DFT results

When a Zn atom (bonded to 4 O; 3.82 Å from the defect) at an O vacancy (charge 0; the missing O was bonded to 1 Ga and 2 Zn; nearest metals Zn at 1.3 Å, Ga at 1.6 Å, Ga at 2.8 Å, Zn at 2.9 Å and Zn at 3.4 Å) in amorphous oxide with a metal composition of In:Ga:Zn = 1:3:6 is calculated with HSE06 on r²SCAN geometries (remark: such values missed their lab check; a learned potential made the glass), the nuclear quadrupole coupling constant C_Q of ⁶⁷Zn is -20.3 MHz.

When a Zn atom (bonded to 4 O; 3.22 Å from the defect) at interstitial H (charge +1; as a hydroxyl; nearest metals Zn at 2.4 Å, Zn at 2.5 Å, Zn at 2.6 Å, Ga at 2.9 Å and Zn at 3.2 Å) in amorphous oxide with a metal composition of In:Ga:Zn = 2:1:3 is calculated with HSE06 on r²SCAN geometries (remark: such values missed their lab check; a learned potential made the glass; includes a lasting rearrangement of the glass), the nuclear quadrupole coupling constant C_Q of ⁶⁷Zn is 19.7 MHz.

When a Zn atom (bonded to 4 O; 3.83 Å from the defect) at an O vacancy with two H 4.3 Å away (charge 0; as two H on metals; the missing O was bonded to 4 In; the metals nearest to the vacant site are In at 2.2 Å, In at 2.7 Å, In at 2.7 Å, In at 2.9 Å and Zn at 3.0 Å) in a-InZnO (In:Zn = 1:2) is calculated with LAK on r²SCAN geometries (remark: such values missed their lab check; a learned potential made the glass; includes a lasting rearrangement of the glass; the sign means little, as η is near 1), the nuclear quadrupole coupling constant C_Q of ⁶⁷Zn is 14.2 MHz.

When a Zn atom (bonded to 5 O; 3.50 Å from the defect) at an O vacancy (charge +2; the missing O was bonded to 1 Ga and 3 Zn; nearest metals Ga at 2.1 Å, Zn at 2.7 Å, Zn at 2.8 Å, Zn at 2.9 Å and Ga at 3.2 Å) in a-GaZnO (Ga:Zn = 1:1) is calculated with LAK on r²SCAN geometries (remark: such values missed their lab check; a learned potential made the glass; includes a lasting rearrangement of the glass), the nuclear quadrupole coupling constant C_Q of ⁶⁷Zn is 35.2 MHz.

When a Zn atom (neighbours O at 2.03, 2.03, 2.05 and 2.15 Å; H at 1.76 Å; nearest metal Zn at 2.75 Å; 1.76 Å from the defect) at interstitial H (charge -1; as H on metal; nearest metals Zn at 1.8 Å, Zn at 1.8 Å, Zn at 2.5 Å, Zn at 2.7 Å and In at 3.0 Å) in amorphous oxide with a metal composition of In:Ga:Zn = 1:1:2 is calculated with r²SCAN (remark: such values missed their lab check; a learned potential made the glass; usually not the lowest form at this charge), the nuclear quadrupole coupling constant C_Q of ⁶⁷Zn is 11.5 MHz and the EFG asymmetry parameter η is 0.30.

When a Zn atom (bonded to 4 O; 3.79 Å from the defect) at an O vacancy holding one H (charge -1; as H on metal; the missing O was bonded to 1 In, 1 Ga and 2 Zn; nearest metals Ga at 1.5 Å, Zn at 1.9 Å, In at 2.0 Å, Zn at 2.7 Å and Zn at 2.8 Å) in amorphous oxide with a metal composition of In:Ga:Zn = 5:1:6 is calculated with HSE06 on r²SCAN geometries (remark: such values missed their lab check; a learned potential made the glass; it may ionize in a larger cell; metals trap two of the electrons, and in HSE06 such forms are almost never as stable as charge +1), the nuclear quadrupole coupling constant C_Q of ⁶⁷Zn is 20.1 MHz.

We ran r²SCAN on a Zn atom (bonded to 4 O; 3.08 Å from the defect) at an O vacancy holding one H (charge -1; as H on metal; the missing O was bonded to 1 In and 3 Zn; nearest metals Zn at 1.6 Å, Zn at 1.9 Å, In at 2.1 Å, Zn at 2.5 Å and Zn at 3.1 Å) in a-InZnO (In:Zn = 1:5) (remark: such values missed their lab check; a learned potential made the glass; it may ionize in a larger cell; metals trap two of the electrons, and in HSE06 such forms are almost never as stable as charge +1) and found that its nuclear quadrupole coupling constant C_Q of ⁶⁷Zn is 19.4 MHz and its EFG asymmetry parameter η is 0.57.

We ran LAK on r²SCAN geometries on a Zn atom (bonded to 4 O; 2.60 Å from the defect) at an O vacancy with one H 4.2 Å away (charge +1; as H on metal; the missing O was bonded to 3 In and 1 Zn; the metals nearest to the vacant site are In at 2.0 Å, In at 2.3 Å, In at 2.5 Å, Zn at 2.6 Å and Zn at 2.6 Å) in amorphous In-Zn oxide (In:Zn = 1:1) (remark: such values missed their lab check; a learned potential made the glass; the sign means little, as η is near 1) and found that its nuclear quadrupole coupling constant C_Q of ⁶⁷Zn is -18.5 MHz.

We ran HSE06 on r²SCAN geometries on a Zn atom (bonded to 4 O; 3.19 Å from the defect) at interstitial H (charge -1; as a hydroxyl; nearest metals Zn at 2.5 Å, Zn at 2.5 Å, Zn at 2.8 Å, Zn at 2.9 Å and Ga at 3.0 Å) in a-GaZnO (Ga:Zn = 1:5) (remark: such values missed their lab check; a learned potential made the glass; metals trap two of the electrons, and in HSE06 such forms are almost never as stable as charge +1; includes a lasting rearrangement of the glass) and found that its nuclear quadrupole coupling constant C_Q of ⁶⁷Zn is 5.8 MHz.

When a Zn atom (bonded to 4 O at 1.97 to 2.04 Å) in amorphous In-Zn oxide (In:Zn = 5:1) (defect-free, quenched sample 3) is calculated with HSE06 on r²SCAN geometries (remark: such values missed their lab check; a learned potential made the glass), the nuclear quadrupole coupling constant C_Q of ⁶⁷Zn is 16.7 MHz.

When a Zn atom (bonded to 4 O; 3.40 Å from the defect) at an O vacancy holding one H (charge +1; as H on metal; the missing O was bonded to 1 Ga and 2 Zn; nearest metals Ga at 1.7 Å, Zn at 1.9 Å, Zn at 3.3 Å, Zn at 3.3 Å and Ga at 3.3 Å) in a-GaZnO (Ga:Zn = 1:2) is calculated with r²SCAN (remark: such values missed their lab check; a learned potential made the glass), the nuclear quadrupole coupling constant C_Q of ⁶⁷Zn is 13.2 MHz and the EFG asymmetry parameter η is 0.64.

We ran LAK on r²SCAN geometries on a Zn atom (bonded to 4 O; 2.17 Å from the defect) at an O vacancy with one H 2.6 Å away (charge -1; as H on metal; the missing O was bonded to 1 In, 1 Ga and 2 Zn; the metals nearest to the vacant site are Ga at 1.6 Å, In at 1.7 Å, Zn at 2.2 Å, Zn at 2.3 Å and Zn at 3.6 Å) in amorphous oxide with a metal composition of In:Ga:Zn = 2:1:1 (remark: such values missed their lab check; a learned potential made the glass; metals trap two of the electrons, and in HSE06 such forms are almost never as stable as charge +1; the sign means little, as η is near 1) and found that its nuclear quadrupole coupling constant C_Q of ⁶⁷Zn is -29.8 MHz.